Calculations on monoclinic (P21/c) HfO2 with Sr on 3.12% of the cation sites and W on 3.12% of the cation sites (stress-free, one quasi-random Hf30SrWO64 cell) with r2SCAN+rVV10 yield an average clamped static dielectric constant of 18.1, a minimum principal static dielectric constant (clamped, constant strain) of 14.7, an intermediate principal low-frequency dielectric constant at constant strain, ionic plus electronic of 19.0 and a maximum principal static dielectric constant, strain-clamped of 20.7.

With optB86b-vdW on r2SCAN geometries, we obtain for vacancy-mediated migration of Zn in Al2Au in Fm-3m, No. 225 (substitutional on the Al site, paired with V_Al) (remark: the same calculation in r2SCAN missed its lab check) an activation energy of diffusion at a fixed vacancy concentration of 0.91 eV.

With r2SCAN+rVV10, we obtain for the etch step (*N)2(*NH)Si(NH2) + HF(g) + H2O(g) → (*N)2SiF(NH2)···*NH2 + H2O(g) (HF adding across the Si-N back bond (to *NH), with H2O as the proton's relay) on amorphous Si3N4 with 4.3 NH2 and 4.3 NH per nm² (at the Si that starts bonded to N at 1.71, N at 1.71, N at 1.81 and N at 1.85 Å, 1.16 nm² cell) (remark: its edge-sharing tetrahedra may be unusually reactive; one patch of a glass that a learned potential made; one site of one small amorphous model; other bonds change too; the surface is metastable, as it has a lower form) a zero-point contribution to ΔE_rxn from separated reactants to separated products of 0.15 eV.

With HSE06 on r2SCAN geometries, we obtain for Zn2SnO4 (P4122) doped to 1.5×10²¹ cm⁻³ with Si on the Zn sublattice (6.25% of sites) (neutral impurity under periodic boundary conditions, site surrounded by 4 O, site-symmetry group 2, cell held at the undoped r2SCAN lattice, without spin-orbit coupling) (remark: not checked against measurements; another form is close in energy, and other methods may prefer it) an impurity potential seen by electrons 1.69 eV from EC at a crystal momentum transfer of 0.81 Å⁻¹ (rms matrix element × V_cell) of 11 eV Å³.

Calculations on the recoil ejection of TiH from the surface of surface obtained by adding 5.6 H atoms per nm² to the bare (100) face of TiN (outward-normal kick to the whole TiH group incl. shared ligands, 4 Ti-N and 3 H-Ti bonds to the surface, Ti 2.37 Å below the highest atom, 0.71 nm² cell, 0 K) with r2SCAN (remark: not checked against measurements) yield an energy cost of removing a neutral TiH group with both fragment and surface held rigid of 8.78 eV.

Calculations on the breaking of the Si-O bond in a cluster model of SiO2, Si(OSiH3)F2-OSiH3, on reaction with HF2⁻ in the aqueous phase (no added explicit waters, c(etchant) = 1 mol dm⁻³, via an associative pathway) with LC-ωPBE-D3(BJ)/SMD//B3LYP-D4 (remark: this method missed its lab check; the change with temperature is unreliable; with so few waters the barrier may be far off) yield a log10 k (Eyring, per bond, k in s⁻¹, 80 °C, 1 M etchant) of 2.0.

Calculations on B at the Σ27 (115)[1-10] symmetric tilt grain boundary in fcc Cu (one solute atom per 1.00 nm²) with r2SCAN (remark: not checked against measurements) yield an E(solute at its most stable site on either fracture surface) − E(solute on an interstitial site in bulk Cu) of -1.02 eV.

Calculations on outward diffusion of Si at the Al/Ni-terminated NiAl(110) surface (1.4 Si atoms/nm², from its most stable site 2.15 to 4.3 Å deep to that on the surface) with BEEF-vdW on rescaled rev-vdW-DF2 geometries (remark: not checked against measurements; metastable, as a structure with a displaced host atom lies over 1 eV lower; not the effective barrier, as the route passes a lower minimum that would trap the atom) yield an energy of the saddle point relative to the starting site, without zero-point energy of 0.06 eV.

Calculations on the ligand transfer Cl* + HBr → Br* + HCl, which hands Br to a top Hf atom (originally bonded to 4 O and 3 Cl) on Cl-terminated m-HfO2(-111) (9.2 Cl nm⁻²) (periodic surface cell, 1.31 nm² in area) with r2SCAN+rVV10 (remark: includes the strain of a crowded layer) yield a bromine-hafnium distance in the transition-state geometry, for the bond that forms of 2.81 Å, a hydrogen-chlorine distance in the transition-state geometry, for the bond that forms of 1.40 Å, a H-Br separation at the saddle point (bond broken in the reaction) of 1.77 Å, a Cl-Hf distance at the transition state, a bond that the reaction breaks, shorter of two of 3.25 Å, a Cl–Hf distance at the saddle point, longer of two bonds broken by the reaction of 3.87 Å and a lower limit of the imaginary vibrational frequency at the transition state of 73 1/cm.

With LAK on r2SCAN geometries, we obtain for an In atom (with a share of the trapped electrons; neighbours O at 2.19, 2.22, 2.23 and 2.27 Å; H at 2.06 Å; nearest metal In at 2.79 Å; 1.83 Å from the defect) at an O vacancy holding one H (charge -1; as H on metal; the missing O was bonded to 3 In and 1 Zn; nearest metals In at 1.8 Å, In at 2.1 Å, Zn at 2.2 Å, In at 2.3 Å and Ga at 3.2 Å) in amorphous phase of In-Ga-Zn-O with 2:1:1 cation stoichiometry (remark: such values missed their lab check, which had only other elements; a learned potential made the glass; it may ionize in a larger cell; metals trap two of the electrons, and in HSE06 such forms are almost never as stable as charge +1) a ¹¹⁵In nuclear quadrupole coupling constant (C_Q) of -284 MHz and a η (EFG) of 0.40.

Calculations on the reaction SiH3(NiPr2) → SiH3* + NiPr2* (dissociative adsorption) on Mo(110), with half a layer of O in threefold hollows (2×1) (1.12 nm² cell) with RPBE//r2SCAN+rVV10 (remark: r2SCAN+rVV10 missed its lab check on barriers; a barrierless path may exist; a lower path may exist) yield a transition-state energy relative to the adsorbed state of 2.03 eV, a transition-state energy relative to the separated reactants of 2.91 eV, an activation energy of the reverse reaction of 0.66 eV and an Ea,overall (largest energy increase from any state to a later one) of 2.91 eV.

Calculations on ZrC in Fm-3m (in tension along [111], other stresses relaxed) with r2SCAN (remark: past the first instability in r2SCAN) yield a relative change in volume ΔV/V0 under 17.5% tensile strain of 11.9 %, a relative change in volume ΔV/V0 under 20% tensile strain of 13.7 %, a relative change in volume ΔV/V0 under 22.5% tensile strain of 15.4 %, a relative change in volume ΔV/V0 under 25% tensile strain of 17.1 %, a relative change in volume ΔV/V0 under 27.5% tensile strain of 18.8 % and a relative change in volume ΔV/V0 under 30% tensile strain of 20.5 %.